P2Rh5Sr in Immm
functional: PBEsol
density of states within about 0.4 eV of the Fermi energy: 0.597 states/eV per atom
shear modulus (VRH average): 71.11 GPa
polycrystalline Young's modulus (Hill): 187.9 GPa
Voigt-Reuss-Hill Poisson ratio ν_VRH: 0.321
longitudinal acoustic velocity (polycrystalline average): 5.498 km/s
speed of sound (shear waves, polycrystal): 2.823 km/s

Ca2Cu3InSn4 in P-4m2
functional: r2SCAN
density of states within about 0.4 eV of the Fermi energy: 0.246 states/eV per atom

AlCZr2 in R-3m, neutral missing Al atom, simulation box of 28 atoms
functional: r2SCAN
density of states within about 0.4 eV of the Fermi energy: 0.395 states/eV per atom

MgAlB4 in P6/mmm
functional: LDA
density of states within about 0.4 eV of the Fermi energy: 0.120 states/eV per atom

Sr3GaO in Pm-3m, neutral N interstitial, 40-atom cell
functional: TM
density of states within about 0.4 eV of the Fermi energy: 0.637 states/eV per atom

Ba2PtZn3Ga4 in P-4m2, Al substituting for Pt, 1 in 4
functional: r2SCAN
density of states within about 0.4 eV of the Fermi energy: 0.440 states/eV per atom

Pd5Sn in R32, Li incorporated on the Pd sublattice (next to 10 Pd and 2 Sn), site fraction 1/20
functional: r²SCAN+SOC
density of states within about 0.4 eV of the Fermi energy: 0.618 states/eV per atom

Ca2RhPd3Ge4 in P-4m2, Li substituting for Pd (5-fold site), 16.7% Li
functional: optB88-vdW
density of states within about 0.4 eV of the Fermi energy: 0.465 states/eV per atom

BiPt5Si in P4/mmm, neutral Bi-on-Pt antisite (11-fold site), simulation box of 28 atoms
functional: r2SCAN
density of states within about 0.4 eV of the Fermi energy: 0.414 states/eV per atom

HfZrAuAg in P4mm, neutral Zr-on-Hf antisite, 32-atom cell
functional: r²SCAN+SOC
density of states within about 0.4 eV of the Fermi energy: 0.497 states/eV per atom

CHfSZr in P63mc
functional: r2SCAN
density of states within about 0.4 eV of the Fermi energy: 0.212 states/eV per atom

Co7Ge4 in P-6m2
functional: PBEsol
density of states within about 0.4 eV of the Fermi energy: 1.201 states/eV per atom
spin polarisation of the electronic states near the Fermi level: -26.40 %
highest spin moment of any atom: 1.007 Bohr magnetons

Zr3TiN4 in Cmmm, neutral H interstitial, 32-atom cell
functional: PBEsol
density of states within about 0.4 eV of the Fermi energy: 0.347 states/eV per atom

AsIn2La5 in I4/mcm
functional: r2SCAN
density of states within about 0.4 eV of the Fermi energy: 0.890 states/eV per atom

Pd2Si in P31m, Ge substituting for Pd (4-fold site), 1 in 18
functional: rev-vdW-DF2
density of states within about 0.4 eV of the Fermi energy: 0.238 states/eV per atom

rock-salt HfN, Mn incorporated on the Hf sublattice, 3.7% Mn doping
functional: PBEsol
remark: doubtful
density of states within about 0.4 eV of the Fermi energy: 0.275 states/eV per atom
net spin magnetic moment per cell: 3.744 Bohr magnetons
highest spin moment of any atom: 3.690 Bohr magnetons

GeSe8V4 in F-43m, Ga incorporated on the Ge sublattice, site fraction 1/4
functional: r2SCAN
density of states within about 0.4 eV of the Fermi energy: 0.373 states/eV per atom
spin polarisation of the electronic states near the Fermi level: 84.03 %
highest spin moment of any atom: 1.866 Bohr magnetons

Ca2Pd3Sn2 in R3m, neutral Ca vacancy (13-fold site), 28-atom cell
functional: r2SCAN
remark: doubtful: the cell, or its vacuum, may be too small for this result
density of states within about 0.4 eV of the Fermi energy: 0.516 states/eV per atom

Ni2Pd9Te in P4/mmm, neutral Pd-on-Ni antisite, simulation box of 24 atoms
functional: r2SCAN
remark: doubtful: the run may have ended in a false, metastable or unconverged electronic or spin state
density of states within about 0.4 eV of the Fermi energy: 1.046 states/eV per atom
spin polarisation of the electronic states near the Fermi level: -35.69 %
net spin magnetic moment per cell: 6.708 Bohr magnetons
highest spin moment of any atom: 1.088 Bohr magnetons

Hf3S2Se8Ta2 in P1
functional: r²SCAN+D3(BJ)
density of states within about 0.4 eV of the Fermi energy: 0.282 states/eV per atom

CrCu11Pd4 in Pmmm, pair arrangement: intermediate
functional: r2SCAN
density of states within about 0.4 eV of the Fermi energy: 0.388 states/eV per atom
spin polarisation of the electronic states near the Fermi level: 26.45 %
net spin magnetic moment per cell: 7.489 Bohr magnetons
highest spin moment of any atom: 3.458 Bohr magnetons
pair association energy (negative favors association): -0.082 eV

BaPb3 in R-3m
functional: HSE12s
density of states within about 0.4 eV of the Fermi energy: 0.440 states/eV per atom

Mo8Ta3W in P1
functional: HSE06
density of states within about 0.4 eV of the Fermi energy: 0.371 states/eV per atom

AuInNb in P63/mmc
functional: r2SCAN
density of states within about 0.4 eV of the Fermi energy: 0.826 states/eV per atom